DFT results

Ru(0001)-(1×1)-H with H in fcc sites, MoOCl4 adsorbed, 1.01 nm² supercell / r²SCAN+rVV10 (remark: crowded by its periodic images; the adsorbed molecule is an ion) / shortest distance from the molecule's Cl to the surface's Ru: 3.47 Å / Q_Bader(adsorbate): -0.50 e